Simulation summary

ωB97M-V/SMD//B3LYP-D4 predicts that the fourth transition state in the aqueous cleavage of the Si-P bond of SiF3-PH2 (a cluster model of phosphorus-doped silicon) by HF (3 further explicit waters, etchant at 1 mol/L, associative path; at this point: Si-P breaks and H transfer) has a Si–P(leaving group) Wiberg bond index of 0.22, an intrinsic atomic orbital (IAO) charge on the Si center of 1.98 e and an IAO charge on the leaving P of 0.13 e.